Calculated properties

Task: estimate the r²SCAN result for Mo at the Σ7 symmetric tilt GB with (321) boundary plane and [-111] rotation axis in fcc Rh (substituting for Rh 3.4 Å from the boundary plane, one solute atom per 0.81 nm²) (remark: this method missed its lab check).
Answer: segregation energy from a substitutional site in bulk Rh (negative if bound) 0.08 eV

Task: estimate the rev-vdW-DF2 result for H abstraction from HCOOH* by Me-amd* yielding HCOO* and HMe-amd* on the (10-11) surface of ruthenium (HMe-amd: N,N'-dimethylacetamidine, Me-amd: N,N'-dimethylacetamidinate).
Answer: O-H distance in the transition state (breaking bond) 1.05 Å, N-H distance in the transition state (forming bond) 1.63 Å, magnitude of the transition state's imaginary frequency (rigid slab) 279 cm-1, net Bader charge on the adsorbate in the transition state -1.12 e and zero-point correction to the forward barrier -0.06 eV

Q: What does PBEsol + dilute-defect thermodynamics give for Al8Mo3 (C2/m, monoclinic) (0.2 at.% excess Mo, cell with β = 101°) (remark: the same calculation in r2SCAN missed its lab check on diffusion in compounds)?
A: The effective activation energy at 300 °C of diffusion by the Al vacancy, formation plus migration (along a) is 2.67 eV and the effective activation energy at 300 °C of diffusion by the Al interstitial, formation plus migration (along a) is 5.54 eV.

Task: estimate the r2SCAN on HSE06 geometries result for Ge at the N position (Ge_N) in β-Si3N4 (charge 0, spin 1/2, on the N site with 3 Si at a mean 1.73 Å, about C3h symmetry, nucleus: N with 3 Si at 1.71 to 1.74 Å, 3.04 Å from the atom with the most spin, mean of 6 alike) (remark: this charge is never the stable one; in a test radical the isotropic part was over 25% off the all-electron value).
Answer: isotropic ¹⁴N hyperfine coupling a 5.72 MHz and axial ¹⁴N hyperfine coupling b (A∥ = a + 2b) 0.86 MHz

Task: estimate the r2SCAN+rVV10 result for Se vacancy filled by O2 in a freestanding 2H-MoSe2 monolayer (remark: not checked against measurements).
Answer: formation energy when neutral (from O2 gas and solid Se) -1.49 eV

Q: What does rev-vdW-DF2 give for an ordered monolayer of the thiol C4H10S (R-SH → RS* + ½ H2, R = butyl) on pristine (111) facet of Cu (4.55 molecules per nm², 1 per cell) (remark: without the metal adatoms that real thiolates bind)?
A: The number of gauche bonds in the tails is 0 per cell, the mean number of bonds to the surface is 3 per molecule and the mean bond length from the molecule's S to the surface's Cu is 2.47 Å.

Task: estimate the RPBE on r2SCAN+rVV10 geometries result for one Sn atom on free-standing pristine hexagonal bilayer SiO2 (remark: not checked against measurements).
Answer: barrier to pass through the sheet from where it lands 2.39 eV

Q: What does optB88-vdW//rev-vdW-DF2 give for the surface step SiI2OC(CH3)(CHC(CH3)(O))* → SiIOC(CH3)(CHC(CH3)(O))* + I* on the Ni/Si-terminated NiSi(111) surface (remark: not checked against measurements)?
A: The reaction energy (each species adsorbed separately) is -0.48 eV.

Task: estimate the r²SCAN result for a Ga atom (bonded to 4 O; 3.48 Å from the defect) at interstitial H (charge +1; as a hydroxyl; nearest metals Ga at 2.3 Å, Zn at 2.4 Å, Zn at 2.7 Å, Zn at 2.7 Å and Ga at 3.2 Å) in amorphous In-Ga-Zn oxide (In:Ga:Zn = 1:3:2) (remark: not checked against measurements; a learned potential made the glass; without the cell's charged background, about 0.2 eV higher per unit of positive charge; with the core hole its sign may differ).
Answer: initial-state Ga 1s binding-energy shift (relative to its element's mean in the defect-free film) 0.01 eV and initial-state Ga 1s binding-energy shift (relative to the same atom without the defect) 0.10 eV

Q: What does HSE06 on r2SCAN+rVV10 geometries give for wurtzite AlN alloyed with Zn and Si at 8.33% and 8.33% of the cation sites, respectively ((0001) film at -1% biaxial strain, one quasi-random Al40Zn4Si4N48 cell) (remark: this method missed its lab check)?
A: The calculated band gap (counting any defect levels) is 4.81 eV.

Q: What does ωB97M-V/SMD//B3LYP-D4 give for the aqueous cleavage of the Ge-S bond of Ge(OH)3-SGeH3 (a cluster model of sulfur-passivated germanium) by acid hydrolysis with H3O⁺ (3 further explicit waters, etchant at 1 mol/L, associative path) (remark: this method missed its lab check; probably too high, as the hydronium must stay beside the bond)?
A: The Gibbs energy of the reactant complex relative to the separated reactants (25 °C) is 26.9 kJ/mol, the Gibbs energy of the first transition state relative to the separated reactants (Ge-O forms and 2 H transfers, 25 °C) is 104.0 kJ/mol, the Gibbs energy of the intermediate relative to the separated reactants (adduct, 25 °C) is 84.3 kJ/mol, the Gibbs energy of the second transition state relative to the separated reactants (Ge-S breaks and H transfer, 25 °C) is 88.7 kJ/mol and the Gibbs energy of the product complex relative to the separated reactants (25 °C) is 56.0 kJ/mol.

Task: estimate the r2SCAN+rVV10 result for clean p(2×2) Ge(100) with tilted (buckled) surface dimers and adsorbed SiH2I2 (coverage 0.78 per nm², reacted: split into SiH2I (on Ge) and I (on Ge), 1 I-Si bond opened).
Answer: nonlocal dispersion term of the adsorption energy -0.40 eV

Q: What does LAK on r2SCAN geometries give for an In atom (bonded to 5 O and 2 H; to 5 O without the defect; 2.26 Å from the defect) at an O vacancy holding two H (charge 0; as two H on metals; the missing O was bonded to 3 In and 1 Ga; nearest metals Ga at 1.9 Å, In at 2.3 Å, In at 2.3 Å, In at 2.4 Å and In at 3.5 Å) in amorphous mixed oxide of indium, gallium and zinc in the atomic proportions 5:1:3 (remark: such values missed their lab check, which had only other elements; a learned potential made the glass)?
A: The quadrupole coupling C_Q of ¹¹⁵In is -288 MHz.

Task: estimate the HSE06 + Boltzmann transport with a constant mean free path result for SrCd2 (Imma, orthorhombic) (r2SCAN structure, axes a < b < c) (remark: not checked against measurements).
Answer: transverse orbital magnetoresistance Δρ/ρ (averaged over three axes, with field times mean free path at 100 T nm) 3.3 %, transverse orbital magnetoresistance Δρ/ρ (averaged over three axes, with field times mean free path at 1000 T nm) 73 %, longitudinal orbital magnetoresistance Δρ/ρ (averaged over three axes, with field times mean free path at 100 T nm) 2.0 % and longitudinal orbital magnetoresistance Δρ/ρ (averaged over three axes, with field times mean free path at 1000 T nm) 29 %

Task: estimate the r2SCAN with semicore states result for a Zn atom (bonded to 4 O at 1.91 to 2.03 Å) in amorphous InGaZnO4 cooled from the melt at 3 K/ps (defect-free, quenched sample 7) (remark: such values missed their lab check; a learned potential made the glass).
Answer: quadrupole coupling C_Q of ⁶⁷Zn 17.4 MHz

Q: What does HSE06-D3(BJ)//r2SCAN+rVV10 give for the etch step (*Ge)SiF3 + H(g) → *Ge• + SiHF3(g) (H• breaking the last Si-Ge back bond, from the Si side; once the site has reacted with 2 F2) on Si0.5Ge0.5(100)-(2×1), with one F on each dimer atom (at a site where one Si atom starts bonded to F at 1.56, F at 1.59, F at 1.59, Ge at 2.36 Å, 1.22 nm² cell) (remark: not checked against measurements; one random arrangement of the alloy)?
A: The adsorption energy before reaction (negative if bound) is -0.03 eV and the reaction energy (from the separated reactants to the separated products) is -1.59 eV.